{"compound": "tetragonal inverse spinel magnesium orthostannate", "experimental value": "Mg2SnO4 (Fd-3m): density = 4.74 g/cm³", "method": "HSE06", "calculated least direct gap [eV]": 4.91, "density [g/cm³]": 4.78, "energy above competing phases [meV/atom]": -20}
{"compound": "LiB6C", "space_group": "Amm2, no. 38", "method": "r2SCAN", "calculated least direct gap [eV]": 1.55}